Calculated properties

* Sr8Zn2Ga (space group C2/m): r2SCAN meta-GGA plasma frequency 1.53 eV, rms Fermi velocity 2.55 ×10⁵ m/s, resistivity times mean free path 58.6 ×10⁻¹⁶ Ω m², lowest plasma frequency 1.38 eV, highest plasma frequency 1.60 eV, resistivity times mean free path along best axis 54.4 ×10⁻¹⁶ Ω m²